Simulation summary

Crystal; Space group; System; Theory; Remark; Solute-vacancy binding energy (positive if they attract) [eV]
HfC; Fm-3m; Na migration by the vacancy mechanism, on Hf's site, paired with a vacancy of Hf; r2SCAN meta-GGA; not checked against measurements; 2.40